Calculations on arsenic on a silver site at a coherent twin boundary (CTB) on (111) in cubic Ag [Fm-3m] (ΔE = E(site) − E(bulk site)) with RPBE on rescaled r²SCAN geometries (VASP) (remark: not checked against measurements) yield a site energy (0.0 Å from the fault's middle, in hexagonal stacking) of -0.013 eV and a site energy (2.4 Å from the fault's middle, in cubic stacking) of -0.006 eV.